Simulation summary

Q: What does r2SCAN give for tetragonal Ir₅CuAl₄(110) surface (P4/mmm, tetragonal) (6.3 Å film)?
A: The mean nearest-neighbour distance is 2.537 angstrom, the separation of the film's two opposite outermost atomic planes is 4.380 angstrom and the minimum atomic pair distance r_min is 2.482 angstrom.

Task: estimate the r2SCAN result for tetragonal Sc₄CNO₂(100) surface (I4/mmm, tetragonal) (9.0 Å film).
Answer: mean nearest-neighbour distance 2.194 angstrom, separation of the film's two opposite outermost atomic planes 6.907 angstrom and minimum atomic pair distance r_min 2.160 angstrom

Task: estimate the r2SCAN result for tetragonal Ba₂IrO₄(001) surface (I4/mmm, tetragonal) (13.2 Å film).
Answer: mean nearest-neighbour distance 2.228 angstrom, separation of the film's two opposite outermost atomic planes 10.78 angstrom and minimum atomic pair distance r_min 2.012 angstrom

Task: estimate the PBEsol result for a slab cut parallel to the (100) plane of Au₃SbBi₂ (about 14 Å thick ({11-20} on the underlying hexagonal axes), with As for the outermost Bi).
Answer: mean nearest-neighbour distance 2.734 angstrom, vertical height h between the lowest and highest atoms 10.76 angstrom and separation between a replacement atom and the closest atom in the rest of the thin film 2.580 angstrom

Task: estimate the r2SCAN result for tetragonal CoAu₈(100) surface (I4/mmm, tetragonal) (13.0 Å film) (remark: not the ground state).
Answer: mean nearest-neighbour distance 2.797 angstrom, separation of the film's two opposite outermost atomic planes 11.54 angstrom and minimum atomic pair distance r_min 2.711 angstrom

Task: estimate the r2SCAN result for tetragonal SrNi₂Ge₂(101) surface (I4/mmm, tetragonal) (3.8 Å film).
Answer: mean nearest-neighbour distance 2.392 angstrom, separation of the film's two opposite outermost atomic planes 3.103 angstrom and minimum atomic pair distance r_min 2.256 angstrom

Task: estimate the r2SCAN result for tetragonal BaPt₂Ga₂(100) surface (P4/nmm, tetragonal) (6.7 Å film).
Answer: mean nearest-neighbour distance 2.663 angstrom, separation of the film's two opposite outermost atomic planes 4.827 angstrom and minimum atomic pair distance r_min 2.474 angstrom

Q: What does PBEsol give for a slab cut parallel to the (100) plane of Fe₃Ir (about 8 Å thick ({0001} on the underlying hexagonal axes), with Ru for the outermost Fe)?
A: The mean nearest-neighbour distance is 2.479 angstrom, the vertical height h between the lowest and highest atoms is 6.151 angstrom and the separation between a replacement atom and the closest atom in the rest of the thin film is 2.493 angstrom.

Q: What does HSE06 give for cubic calcium nitride fluoride(001) surface (Fd3̄m, cubic) (7.4 Å film)?
A: The mean nearest-neighbour distance is 2.382 angstrom, the separation of the film's two opposite outermost atomic planes is 5.046 angstrom and the minimum atomic pair distance r_min is 2.315 angstrom.

Task: estimate the r2SCAN result for rhombohedral TiTa₂NbMo₄(112̄0) surface (R3̄m, rhombohedral) (9.0 Å film).
Answer: mean nearest-neighbour distance 2.710 angstrom, separation of the film's two opposite outermost atomic planes 6.738 angstrom and minimum atomic pair distance r_min 2.674 angstrom

Q: What does PBEsol give for tetragonal Tm₂Au₂In(100) surface (P4/mbm, tetragonal) (3.9 Å film)?
A: The mean nearest-neighbour distance is 2.898 angstrom, the separation of the film's two opposite outermost atomic planes is 2.264 angstrom and the minimum atomic pair distance r_min is 2.891 angstrom.

Q: What does PBEsol give for the (10-10) surface of wurtzite LiBr (P63mc) (7.2 Å film)?
A: The mean nearest-neighbour distance is 2.430 angstrom, the separation of the film's two opposite outermost atomic planes is 5.055 angstrom and the minimum atomic pair distance r_min is 2.397 angstrom.

Task: estimate the r2SCAN result for monoclinic TiMo₈(010) surface (C2/m, monoclinic) (6.6 Å film).
Answer: mean nearest-neighbour distance 2.656 angstrom, separation of the film's two opposite outermost atomic planes 4.505 angstrom and minimum atomic pair distance r_min 2.598 angstrom

Task: estimate the r2SCAN result for trigonal ordered Ge₀.₅Si₂.₅C(112̄0) surface (P3m1, trigonal) (5.0 Å film).
Answer: mean nearest-neighbour distance 1.987 angstrom, separation of the film's two opposite outermost atomic planes 4.410 angstrom and minimum atomic pair distance r_min 1.784 angstrom

Task: estimate the PBEsol result for trigonal CuZnOS(112̄0) surface (P3m1, trigonal) (5.0 Å film).
Answer: mean nearest-neighbour distance 1.972 angstrom, separation of the film's two opposite outermost atomic planes 3.946 angstrom and minimum atomic pair distance r_min 1.852 angstrom

Q: What does r2SCAN give for rhombohedral Ni₃Au₂In₂(0001) surface (R3̄m, rhombohedral) (20.0 Å film)?
A: The mean nearest-neighbour distance is 2.558 angstrom, the separation of the film's two opposite outermost atomic planes is 18.50 angstrom and the minimum atomic pair distance r_min is 2.530 angstrom.

Task: estimate the PBEsol result for orthorhombic SmAsTe(010) surface (Pnma, orthorhombic) (8.1 Å film).
Answer: mean nearest-neighbour distance 2.778 angstrom, separation of the film's two opposite outermost atomic planes 6.696 angstrom and minimum atomic pair distance r_min 2.498 angstrom

Task: estimate the r2SCAN result for orthorhombic HfCoGe(001) surface (Pnma, orthorhombic) (3.6 Å film).
Answer: mean nearest-neighbour distance 2.455 angstrom, separation of the film's two opposite outermost atomic planes 2.170 angstrom and minimum atomic pair distance r_min 2.336 angstrom

Q: What does HSE06 give for orthorhombic PbHg₄Se₅(100) surface (Imm2, orthorhombic) (6.6 Å film)?
A: The mean nearest-neighbour distance is 2.652 angstrom, the separation of the film's two opposite outermost atomic planes is 5.012 angstrom and the minimum atomic pair distance r_min is 2.600 angstrom.

Q: What does r2SCAN+D3(BJ) give for a sheet of Cu2Sb2Se5 (C2/m) (1 layer)?
A: The mean nearest-neighbour distance is 2.413 angstrom, the vertical height h between the lowest and highest atoms is 6.010 angstrom, the lattice parameter a is 3.934 angstrom and the b is 6.444 angstrom.

Task: estimate the r2SCAN+D3(BJ) result for a sheet of Ni5SiSe2 (I4/mmm) (3 layers).
Answer: mean nearest-neighbour distance 2.345 angstrom, vertical height h between the lowest and highest atoms 24.03 angstrom and average interlayer spacing 8.840 angstrom

Q: What does r2SCAN give for hexagonal HfMoAs(101̄0) surface (P6̄2m, hexagonal) (12.2 Å film)?
A: The mean nearest-neighbour distance is 2.624 angstrom, the separation of the film's two opposite outermost atomic planes is 10.60 angstrom and the minimum atomic pair distance r_min is 2.493 angstrom.

Task: estimate the r2SCAN result for orthorhombic Hf₂Nb₂CN₂(010) surface (Imm2, orthorhombic) (11.1 Å film).
Answer: mean nearest-neighbour distance 2.163 angstrom, separation of the film's two opposite outermost atomic planes 9.269 angstrom and minimum atomic pair distance r_min 2.073 angstrom

Q: What does PBEsol give for tetragonal YMn₂GeSi(100) surface (I4mm, tetragonal) (7.7 Å film)?
A: The mean nearest-neighbour distance is 2.454 angstrom, the separation of the film's two opposite outermost atomic planes is 6.062 angstrom and the minimum atomic pair distance r_min is 2.284 angstrom.

Q: What does r2SCAN give for cubic Pd₆BBi₂(111) surface (Fm3̄m, cubic) (19.3 Å film)?
A: The mean nearest-neighbour distance is 2.293 angstrom, the separation of the film's two opposite outermost atomic planes is 17.44 angstrom and the minimum atomic pair distance r_min is 2.074 angstrom.

Q: What does PBEsol give for tetragonal W₂MoGe₃Si₃(110) surface (I4mm, tetragonal) (4.6 Å film)?
A: The mean nearest-neighbour distance is 2.542 angstrom, the separation of the film's two opposite outermost atomic planes is 3.110 angstrom and the minimum atomic pair distance r_min is 2.463 angstrom.

Task: estimate the r2SCAN result for tetragonal Ti₂Pd₂GaBi(110) surface (I4̄2d, tetragonal) (4.3 Å film).
Answer: mean nearest-neighbour distance 2.571 angstrom, separation of the film's two opposite outermost atomic planes 3.499 angstrom and minimum atomic pair distance r_min 2.478 angstrom

Q: What does HSE06 give for orthorhombic Mg₂MnSe₃(100) surface (Imm2, orthorhombic) (8.4 Å film) (remark: not the ground state)?
A: The mean nearest-neighbour distance is 2.510 angstrom, the separation of the film's two opposite outermost atomic planes is 6.625 angstrom and the minimum atomic pair distance r_min is 2.484 angstrom.

Task: estimate the r2SCAN result for monoclinic MgRuO₄(001) surface (P2/c, monoclinic) (12.6 Å film).
Answer: mean nearest-neighbour distance 1.854 angstrom, separation of the film's two opposite outermost atomic planes 11.81 angstrom and minimum atomic pair distance r_min 1.744 angstrom

Q: What does r2SCAN give for orthorhombic HfNb₂Ge(001) surface (Cmcm, orthorhombic) (6.1 Å film)?
A: The mean nearest-neighbour distance is 2.731 angstrom, the separation of the film's two opposite outermost atomic planes is 4.140 angstrom and the minimum atomic pair distance r_min is 2.665 angstrom.

Task: estimate the r2SCAN result for the (101) surface of Cr8Rh (I4/mmm) (5.4 Å film).
Answer: mean nearest-neighbour distance 2.257 angstrom, separation of the film's two opposite outermost atomic planes 4.071 angstrom and minimum atomic pair distance r_min 2.105 angstrom

Q: What does r2SCAN give for orthorhombic Al₂B₃As₃Sb₂(010) surface (Imm2, orthorhombic) (3.7 Å film)?
A: The mean nearest-neighbour distance is 2.218 angstrom, the separation of the film's two opposite outermost atomic planes is 3.511 angstrom and the minimum atomic pair distance r_min is 1.995 angstrom.